DFT results

| Compound | Case | Functional | Remark | Result |
|---|---|---|---|---|
| BuNH2 adsorbed on hydroxylated monoclinic ZrO2(-111), with 4.5 bridging OH per nm² | coverage 0.75 per nm², intact | ωB97M-V//r2SCAN+rVV10 | not checked against measurements; a bond of the surface opens | adsorption energy (negative if bound) -1.60 eV |
| AlMe3 adsorbed on β-Si3N4(0001) with 6.0 Cl and 6.0 NH per nm² | intact molecule, surface coverage 0.67 nm^-2 | r2SCAN+rVV10 | not checked against measurements; counts from the monomer, though the vapour can be largely dimers; at best metastable, as a reacted form is lower in r2SCAN+rVV10 | adsorption energy (negative if bound) -0.38 eV |
| O2 on an a-SiO2 surface with an OH density of 4.1 nm⁻² | intact molecule, surface coverage 0.69 nm^-2 | HSE06-D3//r2SCAN+rVV10 | the same calculation in r2SCAN+rVV10 missed its lab check; one small patch, and a learned potential made the glass; the surface is metastable, as it has a lower form | adsorption energy (negative if bound) -0.17 eV |
| HCl on Al/Ni-terminated NiAl(110) with 8.5 preadsorbed O atoms/nm² | surface cell area 0.94 nm² | rev-vdW-DF2 | this method missed its lab check on clean surfaces | adsorption energy (negative if bound) -0.26 eV; change in adsorption energy from the clean surface (positive if weaker) -0.03 eV |
| BH3 adsorbed on the clean C54 TiSi2(001) surface | intact molecule, surface coverage 0.64 nm^-2 | RPBE | not checked against measurements; the thin slab distorts; counts from the monomer, though the vapour can be largely dimers; the surface is metastable, as it has a lower form; a bond of the surface opens | adsorption energy (negative if bound) -1.70 eV |
| SiH4 on the Si(100)-(2×1):F surface, one F on every dimer atom | intact molecule, surface coverage 0.85 nm^-2 | CCSD(T)-corrected RPA+rSE//r2SCAN+rVV10 | not checked against measurements | adsorption energy (negative if bound) -0.21 eV |
| TiCl4 on chlorine-terminated monoclinic HfO2(-111) with terminal and bridging Cl densities of 2.3 and 6.9 per nm² | intact molecule, surface coverage 0.76 nm^-2 | RPA@PBEsol//r2SCAN+rVV10 | not checked against measurements | adsorption energy (negative if bound) -0.34 eV |
| BiMe3 adsorbed on hydroxylated α-Al2O3(0001), with 15.3 bridging OH per nm² | coverage 0.73 per nm², intact | ωB97M-V//r2SCAN+rVV10 | not checked against measurements | adsorption energy (negative if bound) -0.55 eV |
| atomic Cl adsorbed on Mo(110) precovered with 8.0 N per nm² | 1.12 nm² cell | optB88-vdW//rev-vdW-DF2 | the same calculation in rev-vdW-DF2 missed its lab check on clean surfaces | adsorption energy (negative if bound) -3.30 eV; change in adsorption energy from the clean surface (positive if weaker) 1.07 eV |
| PH3 on Ni-terminated δ-Ni2Si(100), indexed with b < a < c | - | rev-vdW-DF2 | this method missed its lab check | adsorption energy (negative if bound) -1.53 eV |
| AlEt3 adsorbed on Ru(0001), with a quarter layer of O in hcp hollows (2×2) | intact molecule, surface coverage 0.99 nm^-2 | rev-vdW-DF2 | not checked against measurements; counts from the monomer, though the vapour can be largely dimers | adsorption energy (negative if bound) -2.15 eV |
| BH3 on Rh(211) | - | optB88-vdW//rev-vdW-DF2 | the same calculation in rev-vdW-DF2 missed its lab check | adsorption energy (negative if bound) -2.51 eV |